First-principles data

## Gd2O3 (R-3m)
DFT (r2SCAN) results
ferromagnetic stabilization energy relative to the lowest competing magnetic order: -5 meV per magnetic atom

## SrMn₃InAl₇Te₁₆ (P1)
hybrid DFT (HSE06) results
ferromagnetic stabilization energy relative to the lowest competing magnetic order: -4 meV per magnetic atom

## MoCrAl3Si (C2)
DFT (r2SCAN) results
ferromagnetic stabilization energy relative to the lowest competing magnetic order: -43 meV per magnetic atom

## NiAs-type CoSb (P63/mmc)
DFT (r2SCAN) results
ferromagnetic stabilization energy relative to the lowest competing magnetic order: -13.8 meV per magnetic atom

## CuO (P-1)
r2SCAN+U+rVV10 results
ferromagnetic stabilization energy relative to the lowest competing magnetic order: -63.4 meV per magnetic atom

## K4PtO5 (C2)
DFT (r2SCAN) results
ferromagnetic stabilization energy relative to the lowest competing magnetic order: -5 meV per magnetic atom

## Nb2O3 (R-3c)
DFT (r2SCAN) results
ferromagnetic stabilization energy relative to the lowest competing magnetic order: 18 meV per magnetic atom

## Fe₁₇V₂O₄(PO₄)₁₁ (P1)
r2SCAN+U results
ferromagnetic stabilization energy relative to the lowest competing magnetic order: -12.5 meV per magnetic atom